[PET-OMAD-S (machine-learned potential)] AgIn4AlTe8 (P-42m): Hill-averaged shear modulus GH = 14.81 GPa, Young's modulus E in the Hill approximation = 37.45 GPa, single-crystal elastic constant C11 = 38.99 GPa, single-crystal elastic constant C12 = 20.29 GPa, single-crystal elastic constant C13 = 20.51 GPa, single-crystal elastic constant C33 = 37.97 GPa